Calculated properties

Mo [Im-3m], randomly placed In atoms on Mo sites, 3.0 per 100 lattice sites by DFT (PBEsol) → d<sub>min</sub>(In–In) 2.79 Å, closest In···Mo contact 2.74 Å, d<sub>min</sub>(Mo–Mo) 2.57 Å